Computed values

## polar orthorhombic (Pca21) ZrO2 with Sc on 6.25% of the cation sites and compensating vacancies on 1.56% of the O sites, clamped to the polar phase's (111) plane at +1% biaxial strain, in its own lowest orientation, one quasi-random Zr30Sc2O63 cell
r²SCAN results
remark: not checked against measurements
pseudocubic short-axis length: 5.086 Å
median of the three pseudocubic lattice parameters: 5.129 Å
pseudocubic long-axis length: 5.296 Å

## non-polar orthorhombic (Pbcn) Hf0.5Zr0.5O2 with Ge on 37.5% of the cation sites, stress-free, one quasi-random Ge12Hf10Zr10O64 cell
r²SCAN results
remark: not checked against measurements
pseudocubic short-axis length: 4.825 Å
median of the three pseudocubic lattice parameters: 4.987 Å
pseudocubic long-axis length: 5.420 Å